compound, space group, case, functional, remark, result
diffusion of the pair of substitutional Mn and a vacancy on Al sites along the Σ3 (112)[1-10] symmetric tilt grain boundary in CsCl-type IrAl, -, -, RPBE, not checked against measurements, "migration energy barrier in the [1-10] direction 2.17 eV; migration energy barrier in the [11-1] direction 3.08 eV; excess migration barrier over bulk for the easiest direction -0.61 eV; migration barrier in the easiest direction minus the bulk's, plus the segregation energy -0.17 eV"
zinc blende InP, F-43m, "diffusion of interstitial Al, path: the lowest for long-range travel, charge +1", r2SCAN meta-GGA, -, Em 0.89 eV